Simulation summary

- Ir(hfac)(CO)2 adsorbed on Ir(111) precovered with 4.3 C2H5 per nm², 1.61 nm² cell, hfac: hexafluoroacetylacetonate: rev-vdW-DF2 adsorbate net charge from Bader charge analysis -0.57 e, work function change upon adsorption, ΔΦ 0.23 eV, highest-frequency harmonic mode of the adsorbate 3160 cm^-1
- NbSi2 [P6222, no. 180], solute Cd atoms, element-rich limits at μi = μi(pure element) or where a vacancy formation energy reaches zero, other compounds neglected: r2SCAN meta-GGA (remark: this method missed its lab check) Nb-rich equilibrium activation enthalpy of diffusion via V_Si, with its most stable site as the zero of energy 2.35 eV, equilibrium activation energy for diffusion by the Si vacancy mechanism, relative to its most stable site (Si-rich limit) 3.15 eV
- a-InGaO (In:Ga = 2:1), In atom (bonded to 5 O at 2.05 to 2.34 Å), quenched structure 4, no defects: LAK on r²SCAN geometries (remark: such values missed their lab check, which had only other elements; a learned potential made the glass) ¹¹⁵In quadrupolar coupling constant C_Q -333 MHz
- hydroxylated (1-102) surface of α-Al2O3 with OH coverages of 4.1 nm⁻² (terminal) and 4.1 nm⁻² (bridging), Cl atom (bonded to Al of the surface; accepting 2 H bonds from O) of reacted SiMe3Cl (split into C3H9Si (on O) and Cl (on Al)), coverage 0.82 × 10¹⁴ cm⁻²: PBEsol ΔSCF on r²SCAN+rVV10 geometries (remark: its lab check passed, but had no case like this; other products may be lower) Cl 2p3/2 binding energy (referenced to the vacuum level of the adsorbate-free surface, calibrated to one measured line) 203.65 eV
- InAl3P4 [P-43m], K on In's site, an ordered alloy: r²SCAN with HSE06 band edges + a polaron self-interaction correction (remark: a charge may not be stable) zero-phonon line for electron capture in charge state -1 0.88 eV, E_rel (e⁻ capture at q = -1) 0.21 eV, mean phonon energy ħω for electron capture at q = -1 37 meV, classical electron capture barrier for charge state -1 0.52 eV, free-to-bound emission linewidth at 300 K (electron capture in charge state -1) 0.27 eV
- short-circuited metal-insulator-metal stack (metal: Ni(111), insulator: wurtzite Al0.75Y0.25N(0001)), 8-cation-plane alloy film, zigzag-chain minority-cation order, Ni (fcc) strained to match, abrupt contacts, single-domain state, planes indexed from the contact P points away from: r²SCAN+rVV10 (remark: not checked against measurements) mean QTAIM charge of the cations in cation plane 7 2.28 e, mean QTAIM charge of the cations in cation plane 8 2.16 e
- intermediate in the aqueous cleavage of the Si-O bond of Si(OH)3-OH by acid hydrolysis with H3O⁺, 4 further explicit waters, etchant at 1 mol/L, associative path; at this point: adduct: B3LYP-D4/C-PCM Si–O(leaving group) distance 1.861 Å
- pristine Ru(0001), band of the symmetric Si-Cl stretch of Cl bonded to Ru and Si (mixed with the Ru-Si stretch of Si bonded to three Cl and Ru; one mode per cell) at the reacting site after the step SiCl4 → SiCl3* + Cl*, slab model with a cell area of 1.0 nm²: r²SCAN+rVV10 (remark: such values missed their lab check in r2SCAN+rVV10; the product may have lower forms) harmonic vibrational frequency 408 cm^-1
- wurtzite BeO [P63mc, no. 186], interstitial sulfur (S_i), at the global minimum of its migration energy profile: r2SCAN meta-GGA (remark: not checked against measurements) relaxation volume in charge state -2 with the Fermi level at the valence band maximum 31.8 Å³, defect relaxation volume in charge state -2 at EF = E_CBM 16.0 Å³
- wurtzite GaN [P63mc], In on Ga's site next to Mn on Ga's site, charge -1, spin 5/2, about Cs symmetry, nucleus: Ga with 4 N at 1.89 to 1.96 Å, 3.24 Å from the atom with the most spin, mean of 2 alike: HSE06 hybrid DFT (remark: the isotropic part lacks core polarization) ⁶⁹Ga A-tensor eigenvalue of least magnitude 9.14 MHz, gallium-69 hyperfine parameter along the principal axis of second-strongest coupling 9.88 MHz, ⁶⁹Ga principal hyperfine coupling constant (largest in magnitude) 11.3 MHz
- a C vacancy near the interface of SiO2 on the polar faces of 4H-SiC (model 3), 0.7 Å into the 4H-SiC from interface 2, the C face, (000-1), of 4H-SiC against SiO2, at a site bonded to 4 Si: HSE06 hybrid DFT (remark: one site in one model; the defect moves or rebonds away from this site; includes a wider rearrangement of the stack; not converged with the cell's size; this method missed its lab check) thermodynamic transition level ε(+2/0) relative to the 4H-SiC valence band maximum 1.05 eV, ε(+2/0) relative to the conduction band minimum of 4H-SiC, measured downward 2.09 eV, (+2/0) charge transition level above the VBM of amorphous SiO2 3.69 eV, (+2/0) charge transition level below the CBM of amorphous SiO2 3.78 eV
- the aqueous cleavage of the Si-C bond of SiF3-C2H5 (a cluster model of a low-k film, as made or after a plasma) by HF2⁻, 3 further explicit waters, etchant at 1 mol/L, associative path: PBE0-D3(BJ)/SMD//B3LYP-D4 (remark: this method missed its lab check) Gibbs free energy of activation ΔG‡ at 25 °C for the greatest climb from the reactants or any previously reached minimum 120.8 kJ/mol, log10 of the pseudo-first-order Eyring rate constant per bond in s⁻¹ at 25 °C and 1 mol/L etchant -8.4